* monoclinic Ca1 P4 Y2 Zr1 (P2/m), Ti replacing Y (Ti(Y)) (site 2 of 2), 1 of 8 replaced: AM05 density of states within about 0.4 eV of the Fermi energy 0.190 states/eV per atom
* orthorhombic Hf1 N1 Zr2 (Immm), neutral Hf vacancy defect (Vac(Hf)), 36-atom supercell: hybrid DFT (HSE06) density of states within about 0.4 eV of the Fermi energy 0.474 states/eV per atom
* trigonal ordered TaWS₃.₅Te₀.₅ (P3m1), neutral S vacancy defect (Vac(S)) (site 5 of 7), 36-atom supercell: SCAN+rVV10 density of states within about 0.4 eV of the Fermi energy 0.304 states/eV per atom
* FeTa2S6 (C2/m), neutral S vacancy (site 2 of 3), 27-atom cell: DFT (LDA) density of states within about 0.4 eV of the Fermi energy 0.449 states/eV per atom, spin polarization around the Fermi energy -54.10 %, net magnetic moment of the simulation cell (spin only) 6.538 Bohr magnetons, largest atomic spin magnetic moment 2.813 Bohr magnetons